LaCu2 (P6/mmm, No. 191), at 1 GPa by PET-OMat-S (machine-learned potential) → softest optical mode frequency at q = 0 (negative if unstable) 115.0 cm⁻¹
TiMoN2 (P63/mmc, No. 194), -2% biaxial strain in the (0001) plane by DFT (PBE) (remark: without LO-TO splitting) → top zone-centre optical mode 613 cm⁻¹